DFT results

| Compound | Symmetry | System | Theory | Remark | Result |
|---|---|---|---|---|---|
| wurtzite Al0.67Sc0.33N with Zn on 2.08% of the cation sites and O on 2.08% of the anion sites | - | zero pressure, one Al31Sc16ZnN47O SQS, single-domain state | GGA-PBEsol | the same calculation in r2SCAN+rVV10 missed its lab check | d33 36.9 pm/V; d31 -12.8 pm/V; d15 -2.8 pm/V; thin-film piezoelectric coefficient d33,f along c, substrate-clamped 17.31 pm/V |
| Cu (copper) | #225 | Mo solute | RPBE on r²SCAN geometries | the same calculation in r2SCAN missed its lab check on differences between solutes | activation energy for vacancy-mediated diffusion at equilibrium, referenced to the most stable site 1.82 eV |
| isolated neutral Cr–Ag atom pair | - | lowest electronic state found, unrestricted calculation | scalar-relativistic PBE0 | unlike r2SCAN's | twice the total spin projection (2S_z) at 1.2 Å 1 |
| SF4 adsorbed on bare W(110) | - | coverage 0.88 per nm², intact | r²SCAN+rVV10 | at best metastable, as a reacted form is lower in r2SCAN+rVV10 | substrate deformation energy E_def,sub 0.05 eV; adsorbate deformation energy 0.16 eV; interaction energy of the deformed adsorbate and surface -0.62 eV; non-local dispersion part of the adsorption energy -0.27 eV; change in zero-point energy upon adsorption 0.00 eV; largest harmonic wavenumber of the adsorbed species 836 1/cm |
| gaseous HfCl(OMe)⁺ | - | doublet, cation of: chloro(methoxo)hafnium | ωB97X-D3(BJ) | - | stockholder (Hirshfeld) charge on Hf 1.07 e; stockholder (Hirshfeld) charge on Cl -0.07 e; charge on the MeO ligand from Hirshfeld population analysis 0.00 e; Hf Hirshfeld spin population 0.97; Cl Hirshfeld spin population 0.02; Hirshfeld spin pop. on OMe 0.01 |
| isolated neutral Tc–Au atom pair | - | lowest-energy state found, ratio of the interatomic potential to the unscreened nuclear repulsion | scalar-relativistic r²SCAN | not checked against measurements | V(r)/[Z₁Z₂e²/(4πε₀r)] at a separation of 0.4 Å 0.0632; V(r)/[Z₁Z₂e²/(4πε₀r)] at a separation of 0.45 Å 0.0495; V(r)/[Z₁Z₂e²/(4πε₀r)] at a separation of 0.5 Å 0.0391; V(r)/[Z₁Z₂e²/(4πε₀r)] at a separation of 0.6 Å 0.0256; V(r)/[Z₁Z₂e²/(4πε₀r)] at a separation of 0.7 Å 0.0173; V(r)/[Z₁Z₂e²/(4πε₀r)] at a separation of 0.8 Å 0.0116 |
| MgO (magnesium oxide) | - | diffusion of the Cl_{O}-V_{O} complex, path: the lowest for long-range travel, charge +1 | HSE | a rival form or path lies close; not checked against measurements | pressure derivative of the migration barrier, dE_m/dP 11.0 Å^3; strain derivative of the migration barrier for biaxial strain in the (001) plane (tensile positive), minimum over orientations -229 meV/%; rate of change of the diffusion barrier with equibiaxial tensile strain in the (001) plane, highest value over orientations -119 meV/%; lowest (signed) strain coefficient of the migration energy among orientations, under uniaxial tension along [110] -160 meV/%; highest change in migration barrier per unit tensile strain over all orientations, uniaxial stress along [110] -42 meV/% |
| OSG network (SiCOH) of composition Si30C10O55H30 with a third as many CH3 groups as silicon atoms | - | reaction Si-O + HCl → Si-Cl + H-O of one molecule with one Si-O bond, scission of a representative 1.62 Å bond, with 4 O around the attacked silicon and 2 Si subtending 132° at the leaving oxygen | PBE0-D3(BJ) on r²SCAN+rVV10 geometries | the glass is a bond-switching model; the highest of 2 saddles | calculated zone-centre energy gap of the cell at the reaction's saddle point 7.15 eV |